Computed values

| formula | system | method | remark | result |
|---|---|---|---|---|
| formation of [PtCl₃(OH)]²⁻(aq) and H⁺(aq) from [PtCl₃(H₂O)]⁻(aq) | - | PBE0-D3(BJ)/SMD//B3LYP-D4 with no outer waters and a literature proton hydration energy | the same calculation in ωB97M-V/SMD missed its lab check; the method's mean absolute error on like measurements is 4.1 log units | −log₁₀ Ka (T = 25 °C) 10.8 |
| aqueous equilibrium [MoO2(HPO4)(OH)(H2O)2]⁻ ⇌ [MoO2(PO4)(OH)(H2O)]²⁻ + H2O + H⁺ | ligand, in any protonation state: phosphate | r2SCAN-D4/SMD//B3LYP-D4 with no outer waters and a literature proton hydration energy | the same calculation in ωB97M-V/SMD missed its lab check; the method's mean absolute error on like measurements is 4.0 log units | −log₁₀ Ka (T = 25 °C) 5.0 |
| reaction [Hf(C₂H₃O₂)(OH)₃(H₂O)₃](aq) ⇌ [Hf(C₂H₃O₂)(OH)₄(H₂O)]⁻(aq) + H₂O + H⁺(aq) | ligand, in any protonation state: acetate | r2SCAN-D4/SMD//B3LYP-D4 with 12 explicit outer waters | the same calculation in ωB97M-V/SMD missed its lab check; the method's mean absolute error on like measurements is 2.6 log units | −log₁₀ Ka (T = 25 °C) 5.3 |
| formation of [TeO₂F₂(OH)₂]²⁻(aq) and H⁺(aq) from [TeOF₂(OH)₃]⁻(aq) | - | r2SCAN-D4/SMD//B3LYP-D4 with no outer waters and a literature proton hydration energy | the same calculation in ωB97M-V/SMD missed its lab check; the method's mean absolute error on like measurements is 4.0 log units | −log₁₀ Ka (T = 25 °C) 12.2 |
| reaction [VOF(OH)(H₂O)₃]⁺ ⇌ [VOF(OH)₂] + 2 H₂O + H⁺ in aqueous solution | - | DLPNO-CCSD(T)/CBS//B3LYP-D4 plus ωB97M-V/SMD solvation with no outer waters and a literature proton hydration energy | the same calculation in ωB97M-V/SMD missed its lab check; the method's mean absolute error on like measurements is 4.4 log units; a large T1 diagnostic | −log₁₀ Ka (T = 25 °C) -6.6 |
| the aqueous equilibrium [Hg(NH3)(H2O)5]²⁺ ⇌ [Hg(NH3)(OH)(H2O)2]⁺ + 2 H2O + H⁺ | - | PBE0-D3(BJ)/SMD//B3LYP-D4 with 12 explicit outer waters | the same calculation in ωB97M-V/SMD missed its lab check; the method's mean absolute error on like measurements is 2.2 log units | −log₁₀ Ka (T = 25 °C) 0.0 |
| the aqueous equilibrium [Zn(NH3)2(H2O)4]²⁺ ⇌ [Zn(NH3)2(OH)(H2O)2]⁺ + H2O + H⁺ | - | ωB97M-V/SMD//B3LYP-D4 with 12 explicit outer waters plus a DLPNO-CCSD(T) correction found without them | the same calculation in ωB97M-V/SMD missed its lab check; the method's mean absolute error on like measurements is 1.9 log units | −log₁₀ Ka (T = 25 °C) 7.1 |
| aqueous equilibrium [Fe(C2H9N2)(OH)(H2O)4]³⁺ ⇌ [Fe(C2H8N2)(OH)(H2O)3]²⁺ + H2O + H⁺ | ligand, in any protonation state: ethylenediamine | PBE0-D3(BJ)/SMD//B3LYP-D4 with no outer waters and a literature proton hydration energy | the same calculation in ωB97M-V/SMD missed its lab check; the method's mean absolute error on like measurements is 4.1 log units | −log₁₀ Ka (T = 25 °C) -0.6 |
| formation of neutral [GaF₂(OH)(H₂O)₃] and H⁺ from the [GaF₂(H₂O)₄]⁺ cation in water | - | ωB97M-V/SMD//B3LYP-D4 with no outer waters and a literature proton hydration energy | this method missed its lab check; the method's mean absolute error on like measurements is 4.1 log units | −log₁₀ Ka (T = 25 °C) 3.0; ΔG°_rxn(25 °C) 17.3 kJ/mol |
| reaction [Fe(NH₃)₃(H₂O)₃]²⁺ ⇌ [Fe(NH₃)₃(OH)(H₂O)]⁺ + H₂O + H⁺ in aqueous solution | - | ωB97M-V/SMD//B3LYP-D4 with no outer waters and a literature proton hydration energy | this method missed its lab check; the method's mean absolute error on like measurements is 4.1 log units | −log₁₀ Ka (T = 25 °C) 8.2; ΔG°_rxn(25 °C) 47.0 kJ/mol |
| the aqueous equilibrium [MoO2(C2H4NO2)(OH)(H2O)] ⇌ [MoO3(C2H4NO2)(H2O)]⁻ + H⁺ | ligand, in any protonation state: glycinate | r2SCAN-D4/SMD//B3LYP-D4 with 12 explicit outer waters | the same calculation in ωB97M-V/SMD missed its lab check; the method's mean absolute error on like measurements is 2.6 log units | −log₁₀ Ka (T = 25 °C) -2.3 |
| reaction [HfCl(OH)(H₂O)₆]²⁺ ⇌ [HfCl(OH)₂(H₂O)₄]⁺ + H₂O + H⁺ in aqueous solution | - | r2SCAN-D4/SMD//B3LYP-D4 with 12 explicit outer waters | the same calculation in ωB97M-V/SMD missed its lab check; the method's mean absolute error on like measurements is 2.6 log units | −log₁₀ Ka (T = 25 °C) -1.4 |
| reaction [Sn(OH)₄(H₂O)₂](aq) ⇌ [Sn(OH)₅(H₂O)]⁻(aq) + H⁺(aq) | - | PBE0-D3(BJ)/SMD//B3LYP-D4 with no outer waters and a literature proton hydration energy | the same calculation in ωB97M-V/SMD missed its lab check; the method's mean absolute error on like measurements is 4.1 log units | −log₁₀ Ka (T = 25 °C) 7.4 |
| C₃H₆NO₃⁻ = C₃H₅NO₃²⁻ + H⁺ in water | ligand, in any protonation state: L-serinate | ωB97M-V/SMD//B3LYP-D4 with 12 explicit outer waters plus a DLPNO-CCSD(T) correction found without them | the method's mean absolute error on like measurements is 1.0 log units | −log₁₀ Ka (T = 25 °C) 16.3 |
| the aqueous equilibrium [AsO2(HO2)2]⁻ + H2O ⇌ [AsO2(HO2)2(OH)]²⁻ + H⁺ | ligand, in any protonation state: peroxide | LC-ωPBE-D3(BJ)/SMD//B3LYP-D4 with no outer waters and a literature proton hydration energy | the same calculation in ωB97M-V/SMD missed its lab check; the method's mean absolute error on like measurements is 4.1 log units | −log₁₀ Ka (T = 25 °C) 14.4 |
| formation of neutral [Fe(OH)₃(H₂O)₃] and H⁺ from the [Fe(OH)₂(H₂O)₄]⁺ cation in water | - | r2SCAN-D4/SMD//B3LYP-D4 with no outer waters and a literature proton hydration energy | the same calculation in ωB97M-V/SMD missed its lab check; the method's mean absolute error on like measurements is 4.0 log units | −log₁₀ Ka (T = 25 °C) 6.4 |